Simulation summary

crystal, space group, functional, remark, hole mass (harmonic mean over directions) [m_e]
C18H10Cl2O2Se2, P21/c, r2SCAN+D3(BJ), doubtful, 1.904